At the GGA-PBEsol level, a neutral Li vacancy (site 2 of 5) in Li8TeSe3O16 (P2) (28-atom cell) shows a theoretical ε(lowest unoccupied) − ε(highest occupied) of 0.000 eV.
At the optB88-vdW level, Sc_Ca in orthorhombic CaF2 (Pnma, orthorhombic) (1 in 8) (remark: doubtful: it includes the strain energy of another functional's geometry) shows a substitutional energy of 2.54 eV.
According to LDA, the (11-20) surface plane of rhombohedral InZnAsTe (R3m, rhombohedral) (8.6 Å film) has an E_vac − E_VBM of 5.21 eV.
According to LDA, the (010) surface plane of orthorhombic Ni2Pd4Ge2Si (Amm2, orthorhombic) (16.3 Å film) has a theoretical band gap of 0.00 eV.
At the GGA-PBEsol level, vanadium incorporated on the Nb sublattice in A15 AuNb3 (16.7% V) shows a mean density of states in a window of roughly ±0.4 eV centred on E_F of 1.147 states/eV per atom, a near-E_F spin polarization of 6.42 %, a net μ_spin per cell of 1.531 μB and a largest local magnetic moment (spin contribution) of 0.873 μB.
According to HSE, a neutral S vacancy (site 5 of 8) in a sheet of HfNbSn2S8 (36-atom cell) has a mean density of states in a window of roughly ±0.4 eV centred on E_F of 0.177 states/eV per atom.
At the GGA-PBEsol level, the (100) surface of In6PSb5 (C2/m) (12.9 Å film) shows a work function φ of 4.58 eV.
According to r²SCAN, a neutral vanadium-on-Si antisite defect in monoclinic V6SiC3 (P21/m, monoclinic) (40-atom cell, from the pure elements) has a formation energy E_f of 2.28 eV.
According to r²SCAN, a neutral Ta-on-Nb antisite (site 2 of 4) in Ta3Nb5P8 (Amm2) (32-atom cell) has a theoretical ε(lowest unoccupied) − ε(highest occupied) of 0.000 eV.
According to HSE, Va_Y[0] in tetragonal Ru2YGeP (I4mm, tetragonal) (25-atom cell) has a mean density of states in a window of roughly ±0.4 eV centred on E_F of 0.320 states/eV per atom.
According to GGA-PBEsol, monoclinic PbHg2Mg2Ge3As8 (C2, monoclinic) has a MgHgPb2As4–MgHgGe2As4 mixing energy (I-4 endmembers as reference) of 8.416 meV atom⁻¹.
At the SG4 level, the (010) surface plane of orthorhombic Al2Ti (Pmmn, orthorhombic) (7.5 Å film) shows a work function φ of 3.96 eV.
According to LDA (VWN), Pt_Au in tetragonal AuZr (P4/mmm, tetragonal) (1 in 16) has a mean density of states in a window of roughly ±0.4 eV centred on E_F of 1.006 states/eV per atom.
At the r²SCAN level, the (100) surface plane of orthorhombic SnPb2Se3 (Cmmm, orthorhombic) (9.1 Å film) shows a mean NN distance of 2.965 Å, a separation of the film's two opposite outermost atomic planes of 6.054 Å and a minimum nearest-neighbour distance of 2.894 Å.
At the PET-OMat-S (machine-learned potential) level, Ga_Al (next to 6 Al, 2 Nb, 2 Ti and 2 W) in tetragonal Al5WNbTi (P4/mmm, tetragonal) (1 in 20) shows a substitutional energy of 0.11 eV.
At the r²SCAN level, Va_Al[0] (next to 10 Al) in triclinic Al11FeLa (P-1, triclinic) (26-atom cell) shows a mean density of states in a window of roughly ±0.4 eV centred on E_F of 0.416 states/eV per atom.
According to HSE, the (110) surface plane of monoclinic Nb2Ba2O7 (C2/m, monoclinic) (6.2 Å film) has a surface energy per unit area of 0.44 J m-2.
At the GGA-PBEsol level, In_Al in A15 AlMo3 (12.5% In) shows a mean density of states in a window of roughly ±0.4 eV centred on E_F of 0.447 states/eV per atom.
According to r²SCAN, As_i[0] in rhombohedral ordered In0.75Al0.25As (R3m, rhombohedral) (48-atom cell) (remark: doubtful) has a net μ_spin per cell of 0.333 μB and a largest local magnetic moment (spin contribution) of 0.061 μB.
According to HSE12s, the (001) surface plane of monoclinic TlPO3 (P21/c, monoclinic) (12.1 Å film) has a theoretical band gap of 5.26 eV.
At the PET-OMat-S (machine-learned potential) level, hexagonal Ni5Co (P-6m2, hexagonal) shows an E_f of 0.01 eV/atom.
At the GGA-PBEsol level, the (110) surface plane of tetragonal Al5PdCo4 (P4/mmm, tetragonal) (4.0 Å film) shows a mean NN distance of 2.457 Å, a separation of the film's two opposite outermost atomic planes of 2.127 Å and a minimum nearest-neighbour distance of 2.436 Å.
According to TPSS, cubic BiSnBa2O6 (Fm-3m, cubic) has a V/N of 15.7 Å^3/atom.
According to TM, Va_Fr[0] in cubic WFr2F6 (Fm-3m, cubic) (36-atom cell) (remark: doubtful: the average over energy may be far from the value at the Fermi level itself, and can even change the other way) has a mean density of states in a window of roughly ±0.4 eV centred on E_F of 0.960 states/eV per atom.
According to HLE17, the (110) surface plane of orthorhombic Al2NP (Pmc21, orthorhombic) (6.0 Å film) has a theoretical minimum direct band gap of 2.825 eV.
According to GGA-PBEsol, tetragonal InCa4Sb (P4/mmm, tetragonal) has a V/N of 34.7 Å^3/atom.
According to GGA-PBEsol, a neutral Mo vacancy (14-fold site) in Mo4Cr3 (P6/mmm) (28-atom cell, Cr-rich) has a formation energy E_f of 2.86 eV.
At the r²SCAN+rVV10 level, Cu substituting for B (6-fold site) in MgB4 (Pnma) (1 in 32) shows a substitutional energy of 2.97 eV.
According to PBEsol+D3(BJ), Va_Ga[0] (site 2 of 5) in orthorhombic ordered GaAs0.125Sb0.875 (Amm2, orthorhombic) (32-atom cell, from the pure elements) (remark: doubtful: it includes the strain energy of another functional's geometry) has a formation energy E_f of 2.09 eV.
According to HISS, the (100) surface plane of tetragonal Fe2GdB2 (I4/mmm, tetragonal) (3.6 Å film) has a total magnetic moment per atom of 2.49 μ_B/atom.
At the r²SCAN level, Va_F[0] in rhombohedral GaRuF6 (R-3, rhombohedral) (32-atom cell) shows a net μ_spin per cell of 5 μB and a largest local magnetic moment (spin contribution) of 1.461 μB.
According to r²SCAN, a (110) thin film of SnZnRhIr (about 9 Å thick) has a work function φ of 4.88 eV.